At the r2SCAN level, ordered Si₀.₅Sn₀.₅ (No. 186) (biaxially strained by +1% in the (0001) plane) shows a lowest zone-centre optic mode frequency (negative when imaginary) of 30.39 cm-1.
At the HSE06 level, PbZn₃S₄ (No. 215) shows a lowest zone-centre optic mode frequency (negative when imaginary) of 59.23 cm-1.
According to AM05, AuIn₂ (No. 225) ([111] axis strained uniaxially by -0.8%) has a lowest zone-centre optic mode frequency (negative when imaginary) of 119.1 cm-1.
According to PET-OMAD-S (machine-learned potential), Sn4CdSe5 (I4/m) has a lowest zone-centre optic mode frequency (negative when imaginary) of 27.76 cm-1.